DFT results

Within optB88-vdW//r²SCAN+rVV10, the reaction O-[C5H13O2Si]* + MoO2Cl2 → O-MoOCl2(O[C5H13O2Si])* at a full inhibitor layer of trimethoxy(propyl)silane (bound by Si(nPr)(OMe)3 + H* → SiC5H13O2* + CH4O; 2.0 per nm²), less one molecule per cell, on amorphous TiO₂ with 4.1×10¹⁴ OH/cm² (1.46 nm² cell) (remark: not checked against measurements; one patch of a glass that a learned potential made; other bonds change too) is found to have a reaction energy from the separated reactants to the adsorbed products of -0.74 eV.
La/Sc co-substituted Sr₃Ti₂O₇ (Ruddlesden-Popper phase, 2 La replacing Sr and 2 Sc replacing Ti in 2 f.u.) (lowest arrangement found, stress-free, space group P-1, the ideal Ruddlesden-Popper cell's axes a ≤ b) was studied in DFT (LDA) (remark: the same calculation in r2SCAN+rVV10 missed its lab check), where its polar soft-mode frequency ωSM along a equals 127 cm⁻¹, its soft TO mode frequency for E ∥ b equals 127 cm⁻¹, its wavenumber of the soft transverse optical phonon polarised along c equals 147 cm⁻¹, its a-axis soft-mode contribution normalized to the a-axis ionic dielectric constant equals 0.34, its soft-mode fraction of the ionic dielectric constant along b equals 0.25 and its c-axis soft-mode contribution normalized to the c-axis ionic dielectric constant equals 0.11.
the reaction TiCpCl* → Ti(Cp)* + Cl* on Si-terminated C54-TiSi2(111) was studied in optB88-vdW//rev-vdW-DF2 (remark: the same calculation in rev-vdW-DF2 missed its lab check), where its activation energy (Ea) relative to the adsorbed reactant state equals 0.25 eV.
Within HSE06-D3(BJ)//r²SCAN+rVV10, the reaction benzotriazole → C6H4N3* + H* (by N-H scission, opening one of the surface's Si-O bonds) on methylated amorphous SiO2 (a model of SiOCH), with 2.8 Si-CH3 and 1.4 OH per nm² (1.45 nm² cell) (remark: not checked against measurements; one patch of a glass that a learned potential made; the slab may have a lower form) is found to have a reaction energy from the separated reactants to the adsorbed products of 0.73 eV.
Within hybrid DFT (HSE06), vacant O site in amorphous InGaZnO₄ (270 K/ps quench) (168-atom sample no. 4, Fermi level at the conduction band minimum, against ½O2) (remark: a learned potential made the glass; not checked against measurements) is found to have a minimum formation energy among the sites for charge +2 of 1.74 eV and a minimum formation energy among the sites for charge 0 of 2.61 eV.
the C54 TiSi2(001) / C11b WSi2(110) junction (listed from the bottom up, strained by up to 2.7%, close-packed rows parallel, with a the shortest axis and c the longest) was studied in r²SCAN + Landauer transport (remark: this method missed its lab check on sharp joins of pure metals; an idealized interface; sensitive to the cell, as the crystal has few channels), where its RA product equals 8.80 fΩ m², its average electron backscattering probability at the interface for incidence from the lower TiSi₂ equals 86.6 %, its mean R for electrons entering the interface from the upper WSi₂ equals 43.9 % and its specific Landauer conductance (per unit area) equals 0.07411 ×10¹⁵ S/m².
BBr₃ on hydroxylated α-Al₂O₃(0001) with 15.3 bridging OH per nm² (coverage 0.73 per nm², intact) was studied in r²SCAN+rVV10 (remark: a bond of the surface opens), where its Bader charge on the adsorbate (net, positive for electron loss) equals 0.06 e and its vacuum energy level shift on adsorption equals 1.31 eV.
Within transition-state theory on r²SCAN+rVV10, the reaction MoO2Cl2 → MoO2Cl* + Cl* at a full inhibitor layer of trimethylamine (bound by NMe3 → C3H8N* + ½ H2; 3.3 per nm²) on clean Mo(110) surface (1.54 nm² cell, gas at 10 Pa) (remark: not checked against measurements; the product can fall back, so it assumes a further step that takes 1 s; with estimated vibrations) is found to have a log10 of the site-normalized net reaction rate in s⁻¹ at 250 °C, with competing channels neglected of -5.2, a log10 of the site-normalized net reaction rate in s⁻¹ at 400 °C, with competing channels neglected of -4.0 and a log10 of the site-normalized net reaction rate in s⁻¹ at 550 °C, with competing channels neglected of -3.3.
Within rev-vdW-DF2 on r²SCAN+rVV10 geometries, the reaction Si-C + HF → Si-F + H-C of one molecule with one Si-C bond in amorphous SiOCN containing 11 atomic percent hydrogen (modeled as Si₄₀O₄₀N₁₈C₁₀H₁₄) (at one 1.84 Å bond picked as typical, with the attacked Si bonded to 1 O and 3 C, and the leaving C to 2 H and 2 Si at angles of 105°, 109° and 114° to the bond) (remark: the same calculation in r2SCAN+rVV10 missed its lab check on reaction energies; the glass is a bond-switching model) is found to have an overall reaction energy from the free gas molecule and guest-free glass to the product (negative if downhill) of -0.64 eV.
wz-ZnO:Li,Ga with 4.17% Li and 4.17% Ga as percentages of all cation sites (stress-free, one quasi-random Zn44Li2Ga2O48 cell, uniform polarization reversal through the layered hexagonal structure) was studied in r²SCAN+rVV10, where its mean anion–cation relative displacement equals 1.243 Å and its effective charge of an anion over its travel equals -2.00 e.
indium phosphide (InP) (space group F4̄3m) (under a constant hydrostatic pressure of 4 GPa, in shear on (111) along [11-2], other stresses relaxed, stress and strain counted from the hydrostatic state) was studied in DFT (r2SCAN), where its shortest In–P bond length at peak stress among bonds present in the unstrained crystal equals 2.51 Å and its maximum In–P bond length at peak stress (bonds as defined in the unstrained crystal) equals 2.56 Å.
Within r²SCAN+rVV10, a surface O atom (bonded to 2 Zn, and to Hf of the adsorbate; 0.1 Å below the adsorbate-free surface's top heavy atom) beside the adsorbed product of the step HfCl3* → HfCl2* + Cl* (earlier: HfCl4 dissociates at its bond to Cl) on pristine wurtzite ZnO(101̄0) (coverage 0.75 per nm²) (remark: the product may have lower forms) is found to have a minimum bond distance r_min(O–Zn) of 1.98 Å, a length of the longest oxygen–zinc bond of 2.00 Å and a surface–adsorbate O–Hf bond length of 1.93 Å.
Within B3LYP-D4/C-PCM, the aqueous cleavage of the Si-O bond of Si(OH)2F-OSiH3 (a cluster model of SiO2) by water (helped by NH4⁺) (3 further explicit waters, etchant at 1 mol/L, associative path) (remark: this method missed its lab check) is found to have a free-energy increase ΔG at 25 °C between the two states identified by ωB97M-V as setting the barrier of 64.0 kJ mol⁻¹.
a free pair of neutral neon and krypton atoms (lowest electronic state found, relative to the separate atoms) was studied in scalar-relativistic MP2 (remark: the same calculation in r2SCAN missed its lab check on noble gases' repulsion below 80 eV), where its interaction potential at an internuclear distance of 1.6 Å equals 9.010 eV, its interaction potential at an internuclear distance of 1.8 Å equals 4.502 eV, its interaction potential at an internuclear distance of 2 Å equals 2.177 eV, its interaction potential at an internuclear distance of 2.2 Å equals 1.024 eV, its interaction potential at an internuclear distance of 2.4 Å equals 0.466 eV and its interaction potential at an internuclear distance of 2.6 Å equals 0.203 eV.
the gas-phase reaction BMe2(OH) → BMe2 + OH was studied in r²SCAN-D4//PBE0-D3(BJ) (remark: not checked against measurements), where its bond dissociation enthalpy at 298 K equals 596.5 kJ mol⁻¹.
the cleavage of the Si–Si bond in the Si cluster model SiH₂(OH)-Si(OH)₃ by aqueous HF₂⁻ (3 further explicit waters, etchant at 1 mol/L, an alternative to the lowest path found, associative path) was studied in LC-ωPBE-D3(BJ)/SMD//B3LYP-D4 (remark: this method missed its lab check), where its Gibbs free energy barrier at 25 °C (largest rise from the reactants or any preceding minimum) equals 101.5 kJ mol⁻¹.
Within scalar-relativistic MP2, a free pair of neutral fluorine and iron atoms (lowest electronic state found, relative to the separate atoms) (remark: not checked against measurements) is found to have an interaction potential at an internuclear distance of 0.9 Å of 47.20 eV, an interaction potential at an internuclear distance of 1 Å of 27.40 eV, an interaction potential at an internuclear distance of 1.1 Å of 14.86 eV, an interaction potential at an internuclear distance of 1.2 Å of 6.573 eV, an interaction potential at an internuclear distance of 1.3 Å of 1.624 eV and an interaction potential at an internuclear distance of 1.4 Å of -1.456 eV.
Within B2GP-PLYP-D3(BJ)//ωB97X-D3(BJ), the gas-phase dissociative ionization e⁻ + Se(iPr)Cl → Se(iPr) + Cl⁺ + 2 e⁻ (remark: not checked against measurements) is found to have a thermochemical threshold Eth(0 K) of 15.52 eV.
the coincidence interface of tetragonal WSi2(110) with Si-terminated 3C-SiC(111) (matched at 4:9 surface cells, rotated by 0.2°, SiC strained by -1.7% and -2.5%) was studied in DFT (r2SCAN) (remark: this method missed its lab check; an idealized interface), where its interfacial work of adhesion equals 3.45 J/m2.
Within DFT (LDA), perovskite KTaO3 ((001) film at -2% biaxial strain, space group P4mm, pseudocubic axes a ≤ b) (remark: not checked against measurements; the cell is polar, so this may be a frozen ferroelectric's response; the soft mode is very sensitive to the pseudopotentials) is found to have an ionic polarization P_ion (nominal charges) of 17.4 μC cm⁻².
Within r²SCAN+rVV10//rev-vdW-DF2, the dissociation of adsorbed CHNH into adsorbed HCN and H on Ru(0001) (remark: the same calculation in rev-vdW-DF2 missed its lab check) is found to have an activation energy (Ea) relative to the adsorbed reactant state of 1.31 eV.
Arsenic on the oxygen site (As_O) in cassiterite (tin dioxide) was studied in DFT (r2SCAN), where its Q_Bader(As), q = +5 equals 1.75 e, its Q_Bader(As), q = +3 equals 0.91 e, its Q_Bader(As), q = +1 equals 0.06 e and its Q_Bader(As), q = 0 equals -0.41 e.
Within r²SCAN+rVV10, iPrOH adsorbed on a free monolayer of MoS2, with one top S in 16 missing (coverage 0.72 per nm², intact) is found to have a surface deformation energy of 0.00 eV, a molecular deformation energy on adsorption of 0.00 eV, an interaction energy of the strained adsorbate and surface in the distortion/interaction analysis of -0.42 eV and a nonlocal dispersion contribution to the adsorption energy of -0.27 eV.
A Zn atom (bonded to 4 O; to 3 O without the defect; 2.93 Å from the defect) at an O vacancy (charge +2; the missing O was bonded to 2 In, 1 Ga and 1 Zn; nearest metals In at 2.2 Å, Ga at 2.3 Å, In at 2.3 Å, Zn at 2.9 Å and Zn at 3.4 Å) in amorphous indium gallium zinc oxide with an atomic ratio of In:Ga:Zn = 2:1:3 was studied in DFT (r2SCAN) (remark: such values missed their lab check; a learned potential made the glass; includes a lasting rearrangement of the glass), where its ⁶⁷Zn NQCC (C_Q) equals -28.2 MHz and its ηQ equals 0.76.